Calculated properties

hybrid DFT (HSE06) predicts that a neutral O interstitial in ScHfPd4Ga2 (space group P-6m2) (32-atom cell, from the pure elements) (remark: doubtful: it includes the strain energy of another functional's geometry) has an E_f of -2.43 eV.
DFT (r2SCAN) gives a neutral P-site vacancy in BaZn2GaP (space group I4mm) (25-atom cell, from the pure elements) an E_f of 2.17 eV.
r²SCAN+D4 gives a neutral Se-site vacancy (4-fold site) in potassium pentaselenide (space group C2/m) (28-atom cell, K-rich) an E_f of 0.18 eV.
DFT-PBEsol gives a neutral In-on-Ag antisite in Au3Ag2In (space group Pmmn) (24-atom cell, from the pure elements) an E_f of 0.17 eV.
DFT-PBEsol gives a neutral Te-on-Ag antisite in AgCuSnTe3 (space group P21/m) (24-atom cell, from the pure elements) an E_f of 0.46 eV.
PET-OMAD-S (machine-learned potential) gives a neutral Zr vacancy in ZrPd2 (space group I4/mmm) (27-atom cell, Pd-rich) an E_f of 1.58 eV.
DFT (r2SCAN) predicts that a neutral Pt-site vacancy in Pt3Te8 (space group R-3) (33-atom cell, Te-rich) has an E_f of 0.24 eV.
DFT (r2SCAN) predicts that a neutral Ni-site vacancy (site 3 of 5) in MnFeNi14 (space group P4/mmm) (32-atom cell, from the pure elements) has an E_f of 1.76 eV.